DFT results

rhombohedral Sc2GaAl2N5 (R-3m), In_Ga center, on 1 of 4 sublattice sites; HSE06; calculated largest gap near E_F: 2.465 eV; calculated energy gap between occupied and unoccupied states: 2.465 eV